DFT results

Task: estimate the r²SCAN result for SrPb₅Te₆ [C2/m, no. 12] (biaxially strained by +1.5% in the (010) plane) (remark: without LO-TO splitting).
Answer: highest optical phonon frequency at Γ 121 cm-1

Task: estimate the HSE result for Ti₆O [P3̄1m, no. 162] (-1% [112̄0] uniaxial strain).
Answer: frequency of the lowest Γ-point optical mode (negative values denote imaginary frequencies) 174.1 cm-1

Task: estimate the HSE result for MgMnC₂O₆ [R3̄, no. 148].
Answer: highest spin moment of any atom 4.510 μ_B

Q: What does HISS give for Mo₃V [Cmcm, no. 63]?
A: The calculated energy band gap is 0.00 eV.

Task: estimate the r²SCAN result for ScAgTe₂ [P3m1, no. 156].
Answer: volume per atom 29.3 Å³/atom

Q: What does SG4 give for TiCu₄ZnAl₂ [P4/mmm, no. 123]?
A: The DOS near E_F (about ±0.2 eV) is 0.401 states/eV per atom.

Task: estimate the GGA-PBEsol result for AlPb [P4/mmm] (remark: doubtful).
Answer: DOS near E_F (about ±0.4 eV) 0.532 states/eV per atom

Task: estimate the WC result for ScPt₂Sn [P6₃/mmc, no. 194].
Answer: DOS near E_F (about ±0.2 eV) 0.442 states/eV per atom

Q: What does TASK give for Al₂PAs [R3̄m, no. 166]?
A: The hole effective mass (harmonic mean over directions) is 0.194 m_e.

Q: What does PET-OMat-S (machine-learned potential) give for CaLaZn₂As₂ [P3̄m1, no. 164]?
A: The bulk modulus B is 54 GPa.

Task: estimate the PET-MAD-S 1.6 (machine-learned potential) result for NbNiPt [C2/c, no. 15].
Answer: frequency of the lowest Γ-point optical mode (negative values denote imaginary frequencies) 95.84 cm-1

Q: What does HSE give for Cd5HgS4Te2 [P3m1]?
A: The calculated energy band gap is 0.43 eV.

Task: estimate the GGA-PBEsol result for La₂YAlO₆ [R3̄, no. 148].
Answer: static ε_r 29.9

Q: What does GGA-PBEsol give for YInGa [P3m1, no. 156] (remark: without LO-TO splitting)?
A: The highest optical phonon frequency at Γ is 200 cm-1.

Task: estimate the HSE result for Ti₂TaSi₂ [P4/mbm, no. 127] (remark: without LO-TO splitting).
Answer: highest optical phonon frequency at Γ 468 cm-1

Q: What does MACE-MPA-0 (machine-learned potential) give for Ga₇P₃As₃Sb [R3m, no. 160] (+1.2% [0001] uniaxial strain) (remark: without LO-TO splitting)?
A: The highest optical phonon frequency at Γ is 349 cm-1.

Q: What does GGA-PBEsol give for BaCaPd4Zn4 [Cmmm]?
A: The mean Ba–neighbor distance (16 nearest neighbors) is 3.366 angstrom.

Task: estimate the mBEEF result for Ti₃Rh₂NiGaAl₂ [Amm2, no. 38] (remark: doubtful: it includes the strain energy of another functional's geometry).
Answer: formation energy from the elements -0.83 eV/atom

Task: estimate the r²SCAN result for In3GaB2As6 [P3m1] (remark: without LO-TO splitting).
Answer: highest optical phonon frequency at Γ 642 cm-1

Task: estimate the HSE result for Al3N2P [I-4m2] (on the lattice of Ga3N2P).
Answer: calculated energy band gap 0.70 eV

Task: estimate the HSE result for La2SnPbO2 [P4mm] (remark: doubtful).
Answer: DOS near E_F (about ±0.4 eV) 0.249 states/eV per atom

Q: What does r²SCAN give for LaInSe3 [P21/m] (remark: without LO-TO splitting)?
A: The highest optical phonon frequency at Γ is 205 cm-1.

Task: estimate the GGA-PBEsol result for CaPdRuGe₂ [I4̄m2, no. 119].
Answer: calculated energy band gap 0.00 eV

Q: What does LDA give for WCuNi₂ [I4̄m2, no. 119]?
A: The volume per atom is 11.6 Å³/atom.

Task: estimate the GGA-PBEsol result for BeZn₃SeTe₃ [Cm, no. 8].
Answer: hole effective mass (harmonic mean over directions) 0.295 m_e, Hill-averaged shear modulus G_H 27.33 GPa, E_VRH 70.34 GPa, Poisson's ratio (Hill) 0.287 and longitudinal sound velocity v_l (polycrystalline) 4.062 km/s

Q: What does r²SCAN+SOC give for InCu [P6₃/mmc, no. 194] (under an applied pressure of 5 GPa)?
A: The calculated energy band gap is 0.00 eV.

Task: estimate the r²SCAN result for Sn₃Pb₅O₁₂ [P1, no. 1] (biaxially strained by -0.5% in the (001) plane) (remark: doubtful).
Answer: average high-frequency dielectric constant 6.284 and long-wavelength refractive index n_∞ averaged over polarisation directions 2.507

Task: estimate the r²SCAN result for Ti₃VAl₂N₂ [P3m1, no. 156].
Answer: calculated energy band gap 0.00 eV

Q: What does PET-MAD-S 1.6 (machine-learned potential) give for Nb₄AuGaC₂ [P6̄m2, no. 187]?
A: The formation energy from the elements is -0.56 eV/atom.

Task: estimate the r²SCAN result for AlSiP [P3m1, no. 156].
Answer: a-axis length 3.864 angstrom, c-axis lattice parameter 9.530 angstrom, crystal density 2.319 g cm⁻³ and average nearest-neighbor distance 2.338 angstrom

Q: What does SevenNet-0 (machine-learned potential) give for Al₄BSb₅ [R3m, no. 160]?
A: The formation energy from the elements is 0.03 eV/atom.

Q: What does r²SCAN give for Ba₄In₃Ga₃Si₂ [Imm2, no. 44]?
A: The mean In–neighbor distance (3 nearest neighbors) is 2.656 angstrom.